{"compound": "hydroxylated α-Al₂O₃(0001) (15.3 bridging OH/nm²)", "system": "surface O atom (bonded to H and 2 Al, and to V of the adsorbate; donating 2 H bonds to O; level with the adsorbate-free surface's top heavy atom; one of 2 alike) beside the adsorbed product of the step O-H* + VOCl3 → O-VOCl2* + HCl, 0.73 nm⁻² coverage", "method": "r²SCAN ΔSCF on r²SCAN+rVV10 geometries", "remark": "its lab check passed, but had no case like this; the product may have lower forms", "core-level O 1s binding energy (from the vacuum level of the adsorbate-free surface, calibrated to one measured line) [eV]": 535.71, "core-level O 1s binding-energy shift (relative to the substrate's own line) [eV]": 1.47, "initial-state part of the O 1s shift (relative to the substrate's own line) [eV]": 0.99, "final-state (screening) part of the O 1s shift (relative to the substrate's own line) [eV]": 0.48}
{"compound": "chlorinated (1̄11) facet of m-HfO₂ carrying 9.2 Cl per square nanometre", "system": "ligand transfer Cl* + Ga(CH3)3 → CH3* + GaCl(CH3)2, which hands CH3 to a top Hf atom (originally bonded to 4 O and 3 Cl), in-plane supercell area: 1.31 nm2", "method": "r²SCAN+rVV10", "remark": "includes the strain of a crowded layer", "zero-point correction to the adsorption energy before reaction [eV]": 0.04}
{"compound": "gaseous Mo(PH2)Cl3", "method": "PBE0-D3(BJ)//ωB97X-D3(BJ)", "remark": "the singlet is spin-contaminated, so the true gap may be twice this", "energy of the singlet relative to the triplet [kJ/mol]": 34.9}
{"compound": "diamond-cubic Ge", "space_group": "Fd-3m", "system": "Al on Ge's site next to Sb on Ge's site, at the measured lattice, charge 0, atom: Ge with 1 Al at 2.43 Å and 3 Ge at 2.44 Å, 2.4 Å from the defect", "method": "HSE06 ΔSCF on r²SCAN geometries", "remark": "such values missed their lab check; one k-point can split like atoms by about 0.3 eV", "core-level Ge 2p binding-energy shift (relative to the perfect crystal) [eV]": -0.39}
{"compound": "PFO adsorbed on the Rh(100) surface", "method": "rev-vdW-DF2", "net Bader charge on the adsorbate [e]": -0.26, "work function change on adsorption (one adsorbate per 1.16 nm²) [eV]": 0.20, "highest harmonic wavenumber of the adsorbate [cm-1]": 835}
{"compound": "amorphous In-Ga-Zn-O (In:Ga:Zn = 3:2:1)", "system": "O atom (bonded to 1 In and 2 Ga; 2.70 Å from the defect) at interstitial H (charge -1; as H on metal; nearest metals Ga at 1.6 Å, Ga at 2.9 Å, In at 3.0 Å, Zn at 3.5 Å and Ga at 3.5 Å)", "method": "HSE06 on r²SCAN geometries", "remark": "such values missed their lab check; a learned potential made the glass; usually not the lowest form at this charge", "quadrupole coupling C_Q of ¹⁷O [MHz]": 5.78}
{"compound": "α-cristobalite SiO₂(101) surface with 4.9 single silanol groups per nm²", "system": "band of the rock of CH3 bonded to C (mixed with the wag of CH2 bonded to C and Mo; the lower in wavenumber of 2 such; one mode per cell) at the reacting site after the step O-MoCl4* + BEt3 → O-MoEtCl3* + BEt2Cl (earlier: MoCl5 binds at O-H and loses Cl as HCl), slab model with a cell area of 1.6 nm²", "method": "GGA-PBEsol", "remark": "not checked against measurements; the product may have lower forms", "infrared intensity (per cell, field normal to the surface) [km/mol]": 6.2}
{"compound": "Cl₂ on bare tetragonal rutile SnO₂(110)", "system": "coverage 0.78 per nm², reacted: split into Cl (on O) and Cl (on Sn), 1 Cl-Cl bond opened", "method": "rev-vdW-DF2//r²SCAN+rVV10", "remark": "not checked against measurements; depends on the slab's thickness; other products may be lower", "reactive adsorption energy from the gas (negative if exothermic) [eV]": -1.10}
{"compound": "indium nitride", "system": "O at the N position, defect charge of +1", "method": "r²SCAN + T-matrix", "remark": "not checked against measurements; the defect's scattering is probably a little low; a charged defect's resonance can depend on the cell's size", "lowest resonant phonon-scattering frequency (sharp or broad, from the scattering phase shifts) [THz]": 5.7}
{"compound": "tungsten disilicide", "space_group": "I4/mmm, No. 139", "system": "stoichiometric compound", "method": "PBEsol + transition-state theory with r²SCAN vibrations", "remark": "the same calculation in r2SCAN missed its lab check on diffusion in compounds; may not be converged with the cell's size; a lower path may exist", "Arrhenius activation energy at 300 °C of the net-transport (not tracer) diffusivity of whole formula units (in the basal plane) [eV]": 6.35, "log10 of the net-transport (not tracer) diffusivity of whole formula units in cm²/s at 100 °C (in the basal plane)": -84.4, "log10 of the net-transport (not tracer) diffusivity of whole formula units in cm²/s at 300 °C (in the basal plane)": -54.5, "log10 of the net-transport (not tracer) diffusivity of whole formula units in cm²/s at 400 °C (in the basal plane)": -46.2}
{"compound": "amorphous In-Ga-Zn-O (In:Ga:Zn = 1:3:6)", "system": "Zn atom (bonded to 5 O; 3.21 Å from the defect) at an O vacancy (charge 0; the missing O was bonded to 1 Ga and 3 Zn; nearest metals Zn at 1.5 Å, Ga at 2.2 Å, Zn at 2.4 Å, Zn at 2.6 Å and Ga at 3.1 Å)", "method": "r²SCAN", "remark": "not checked against measurements; a learned potential made the glass; it may ionize in a larger cell; with the core hole its sign may differ", "initial-state Zn 1s binding-energy shift (relative to its element's mean in the defect-free film) [eV]": 0.20, "initial-state Zn 1s binding-energy shift (relative to the same atom without the defect) [eV]": 0.03}
{"compound": "reaction Ir(EtCp)(cod)* → Ir(cyclo[CCH2CH2CHCHCH2CH2CH])(EtCp)* + H* on Ir(111)", "system": "cod: 1,5-cyclooctadiene", "method": "harmonic transition-state theory on rev-vdW-DF2", "remark": "this method missed its lab check on barriers; an adsorbate's ring lies on the surface, and has nearly left its metal", "log10 of the backward rate constant in s⁻¹ (300 °C, per site at unit coverages)": -12.4}
{"compound": "intermediate of the gas-phase reaction Si(OCH3)3(CH2CH2CH3) + cyclo[NHSiH2NHSiH2] → Si(OCH3)2(CH2CH2CH3)(NHSiH2NHSiH2OCH3)", "system": "singlet, with both the old and the new bonds; second reactant: a molecular model of a silazane ring of two Si; surface modeled: silicon nitride", "method": "ωB97X-D3(BJ)", "remark": "a structure keeps a stray imaginary mode", "entropy at 298 K and 1 bar relative to the separated reactants [J/(mol K)]": -225.4}
{"compound": "Ga₂O₃ with an amorphous structure", "system": "Ga atom (bonded to 4 O at 1.84 to 1.90 Å), non-defective cell, melt-quench realization 5", "method": "HSE06 on r²SCAN geometries", "remark": "such values missed their lab check; a learned potential made the glass", "quadrupole coupling C_Q of ⁷¹Ga [MHz]": -22.0}
{"compound": "dititanium nitride", "space_group": "P4₂/mnm, No. 136", "system": "vanadium diffusion by exchange with a vacancy, substitutional on the Ti site, paired with a Ti vacancy, chemical potentials limited by the elemental phases or spontaneous vacancy formation, competing compounds neglected", "method": "PBEsol on r²SCAN geometries", "remark": "the same calculation in r2SCAN missed its lab check; diffusion in real samples may be far faster", "activation energy of diffusion with equilibrium vacancies (Ti-rich) [eV]": 6.86, "activation energy of diffusion with equilibrium vacancies (N-rich) [eV]": 4.65}
{"compound": "HfO₂ on (001)-oriented Si", "system": "O atom (bonded to 3 Hf at 2.05 to 2.28 Å; 4.0 Å from the defect's centre; 2.8 Å into the amorphous HfO2 from the interface) at an O vacancy with added 2 H (charge 0; at the interface) in a stack", "method": "PBEsol ΔSCF on HSE06 geometries", "remark": "atoms' shifts narrowly missed their lab check; one small model of the interface", "core-level O 1s binding-energy shift (relative to the same atom without the defect) [eV]": -0.01, "initial-state part of the O 1s shift (relative to the same atom without the defect) [eV]": 0.02, "final-state (screening) part of the O 1s shift (relative to the same atom without the defect) [eV]": -0.03}
{"compound": "the reaction CH3OH* → CH2OH* + H* on Ru(0001) precovered with 5.9 CO per nm²", "system": "1.02 nm² cell", "method": "harmonic transition-state theory on rev-vdW-DF2", "remark": "this method missed its lab check on clean surfaces' barriers", "log10 of the forward rate constant in s⁻¹ (200 °C)": 5.2, "log10 of the forward rate constant in s⁻¹ (300 °C)": 6.4, "log10 of the forward rate constant in s⁻¹ (400 °C)": 7.3, "log10 of the backward rate constant in s⁻¹ (300 °C, per site at unit coverages)": 5.1}
{"compound": "six-coordinated surface site of GaF₃(011̄2)", "system": "reaction Ga(acac)* + F* + Sn(acac)2(g) → Ga(acac)2* + SnF(acac)(g) at a top Ga atom (originally bonded to 6 F), in-plane supercell area: 2.01 nm2", "method": "HSE06-D3(BJ)//r²SCAN+rVV10", "remark": "not checked against measurements; a state may be metastable", "reaction energy of the ligand's uptake [eV]": -0.47}
{"compound": "Sc in place of one Ti atom 4.0 Å below the Al-terminated Al3Ti(110) surface", "method": "BEEF-vdW on rescaled rev-vdW-DF2 geometries", "remark": "the same calculation in rev-vdW-DF2 missed its lab check on pure metals", "substitution energy (Sc taken from solid Sc, Ti returned to solid Ti) [eV]": 0.21}
{"compound": "single Ti atom adsorbed on Nb(110)", "method": "transition-state theory on r²SCAN+rVV10", "remark": "this method missed its lab check on barriers; functionals disagree on its spin; only a scale, as the barrier is under 3 kT", "rate per path of hopping in the easiest direction (250 °C) [s⁻¹]": 1.2e+11, "rate per path of hopping in the easiest direction (400 °C) [s⁻¹]": 2.2e+11}
{"compound": "indium gallium oxide (amorphous, 1 In per 1 Ga)", "system": "O atom (bonded to 2 In and 2 Ga; 3.62 Å from the defect) at interstitial H (charge +1; as a hydroxyl; nearest metals In at 2.5 Å, Ga at 2.5 Å, Ga at 2.7 Å, Ga at 3.1 Å and Ga at 3.1 Å)", "method": "HSE06 on r²SCAN geometries", "remark": "such values missed their lab check; a learned potential made the glass; includes a lasting rearrangement of the glass", "quadrupole coupling C_Q of ¹⁷O [MHz]": -2.08}
{"compound": "indium zinc oxide (amorphous, 5 In per 1 Zn)", "system": "Zn atom (bonded to 5 O; to 4 O without the defect; 2.50 Å from the defect) at interstitial H (charge +1; as a hydroxyl; nearest metals Zn at 2.5 Å, In at 2.6 Å, In at 2.6 Å, In at 3.0 Å and Zn at 3.2 Å)", "method": "HSE06 on r²SCAN geometries", "remark": "such values missed their lab check; a learned potential made the glass", "quadrupole coupling C_Q of ⁶⁷Zn [MHz]": 16.2}
{"compound": "interstitial Ag in amorphous Al₂O₃", "system": "most stable site in each amorphous cell, cell-averaged", "method": "r²SCAN+rVV10 on r²SCAN geometries", "remark": "not checked against measurements; a learned potential made the glass", "transition level above valence band (+2/+1) [eV]": 0.21, "transition level above valence band (+1/-1) [eV]": 3.17}
{"compound": "reaction Si2Cl6* → 2 SiCl3* on Si-terminated PtSi(011) (axes b < a < c) precovered with 17.7 Pt per nm²", "system": "periodic surface cell of 1.58 square nanometres", "method": "r²SCAN+rVV10//rev-vdW-DF2", "remark": "the same calculation in rev-vdW-DF2 missed its lab check on clean surfaces' barriers; a lower path, on which other bonds change too, may exist; only an estimate, as no saddle converged; it binds differently on the clean surface; the clean surface's value is doubtful", "energy of the transition state less that on the clean surface, both relative to the gas [eV]": -0.22}